Computed values

## polar orthorhombic (Pca21) Hf0.5Zr0.5O2 with V on 12.5% of the cation sites and N on 6.25% of the anion sites, stress-free, one quasi-random Hf14Zr14V4O60N4 cell
DFT (PBEsol) results
mean static k value at fixed strain: 29.8
κ along the long axis a (static, fixed strain): 22.2
strain-clamped static dielectric constant ε$_{bb}$: 33.9
static dielectric constant along the polar c axis at fixed strain: 33.4

## amorphous SiO2 with 4.1 OH per nm², reaction O-H* + HfCp(NMe2)3 → O-Hf(C5H5)(NMe2)2* + HNMe2 (HfCp(NMe2)3 = (cyclopentadienyl)tris(dimethylamido)hafnium) at a full inhibitor layer of butyl(dimethylamino)dimethylsilane (bound by SiMe2(nBu)(NMe2) + H* → SiC6H15* + C2H7N; 2.1 per nm²), 1.45 nm² cell, gas at 10 Pa
transition-state theory on optB88-vdW//r²SCAN+rVV10 results
remark: not checked against measurements; a spectator ligand has slipped on or left its metal; an unconfirmed saddle; one patch of a glass that a learned potential made; the slab has a lower form; with estimated vibrations
lg(k$_{rev}$/s⁻¹), T = 250 °C: 12.3

## the reaction SiHI* → SiH* + I* on Si-terminated C49-TiSi2(021) (axes a < c < b)
rev-vdW-DF2 results
Si–I distance in the transition state, breaking bond: 3.54 Å
absolute value of the transition-state imaginary frequency, frozen slab: 46 1/cm
q$_{Bader}$(ads) at the TS: -0.47 e
ZPE(TS) − ZPE(reactant state): -0.03 eV

## Hf$_{3}$Nb$_{2}$Ga$_{3}$ (P6$_{3}$/mcm), after r2SCAN structural relaxation
r²SCAN + SOC results
Fermi velocity averaged over the Fermi surface: 3.99 ×10⁵ m/s

## the gas-phase reaction ZnCl(NiPr2) → ZnCl(NHiPr) + propene
ωB97M(2)//PBE0-D3(BJ) results
remark: not checked against measurements
single-step barrier height in enthalpy at 298 K: 269.5 kJ mol⁻¹

## reaction PtSi(s) + Pt(CH3)2(cod)(g) → Pt2Si(s) + 11/2 C(s) + 9/2 CH4(g), cod: 1,5-cyclooctadiene
r²SCAN+rVV10//rev-vdW-DF2 results
remark: this method missed its lab check, putting depositions too far uphill
ΔE$_{el}$ for the reaction: -5.54 eV
Gibbs free energy of reaction at 200 °C and 1 bar partial pressure of each gas: -7.97 eV
Gibbs free energy of reaction at 300 °C and 1 bar partial pressure of each gas: -8.42 eV
Gibbs free energy of reaction at 400 °C and 1 bar partial pressure of each gas: -8.86 eV

## reaction [Ni(H$_{2}$O)$_{6}$]²⁺ + C$_{6}$H$_{5}$O$_{7}$³⁻ ⇌ [Ni(C$_{6}$H$_{5}$O$_{7}$)(H$_{2}$O)$_{3}$]⁻ + 3 H$_{2}$O in aqueous solution, ligand, in any protonation state: citrate
r²SCAN-D4/SMD//B3LYP-D4 with 12 explicit outer waters results
remark: the same calculation in ωB97M-V/SMD missed its lab check; the method's mean absolute error on like measurements is 1.9 log units
log10 of the association constant at 25 °C: 15.5

## TaCl5 adsorbed on fluorinated wurtzite ZnO(10-10), with 11.9 F per nm², coverage 0.75 per nm², intact
r²SCAN+rVV10 results
remark: the surface is metastable, as it has a lower form; at best metastable, as a reacted form is lower in r2SCAN+rVV10; a bond of the surface opens
d$_{min}$(Cl_ads-Zn_surf): 2.46 Å
d$_{min}$(Ta_ads-F_surf): 1.94 Å
largest Ta-Cl bond length change upon adsorption: 0.336 Å